First-principles data

We ran ωB97X-D3(BJ) on gaseous La(NH2)(NEtMe)2 (name: amidobis(ethylmethylamido)lanthanum) and found that its charge on the La atom from Hirshfeld population analysis (HPA) is 0.83 e, its Hirshfeld charge of the amido ligand is -0.34 e and its Hirshfeld charge on each ethylmethylamido ligand is -0.24 e.
When gaseous La(NMe2)3⁻ (doublet, anion of: tris(dimethylamido)lanthanum) is calculated with ωB97X-D3(BJ), the charge on the La atom from Hirshfeld population analysis (HPA) is 0.22 e, the stockholder (Hirshfeld) charge on each dimethylamido ligand is -0.40 e, the spin population (Hirshfeld) of the lanthanum atom is 0.88 and the Hirshfeld spin population per dimethylamido ligand is 0.04.